Formula, Symmetry, System, Theory, Net magnetic moment [μB per atom]
Bi₂MnS₂Te₂, #160, "2D sheet, 2 layers", LDA, 0.71
CoFe₂Pd, #123, -, revPBE, 1.92